Computed values

Compound  Space group  Case  Theory  Remark  Surface energy γ [J/m2]
Mg4P6N12Te(111) surface  I-43m  -  r2SCAN  may be polar  2.26
In2BrCl2(210) surface  P4/mmm  -  r²SCAN+rVV10  perhaps lowered by a distortion  0.07
NaLaRh2O6  Pmn21  (011) surface  r2SCAN  -  1.24
Ge4Si5O18(103) surface  C2/c  -  r2SCAN  -  1.02
Rb2Cu3Se3  Cmcm  (131) surface  r²SCAN+rVV10  perhaps lowered by a distortion  0.24
Be5CO5  Imm2  (010) surface  r2SCAN  -  0.93
Nb5MoNiCuB6(201) surface  Cm  no spin  r2SCAN  -  3.28
NiCr2O7  P63/m  (21-30) surface  r²SCAN+U  -  0.38
Nb2GaC MAX phase(20-21) surface  P6_3/mmc  -  r2SCAN  -  2.16
LiY2Mg2AlB12(001) surface  Pnma  -  r2SCAN  -  2.12
CsTaW2N6(101) surface  I4_1/amd  -  r2SCAN  -  1.45
Ir2As(210) surface  Fm-3m  -  r2SCAN  -  1.62
Ba3O(10-10) surface  P6_3/mcm  -  r²SCAN+rVV10  -  0.29
Zr8Re(100) surface  C2/m  -  r2SCAN  -  1.66
TlVCl6(103) surface  C2/c  -  r²SCAN+rVV10  -  0.24
P4O6Se(11-1) surface  P2_1/c  -  r²SCAN+rVV10  -  0.16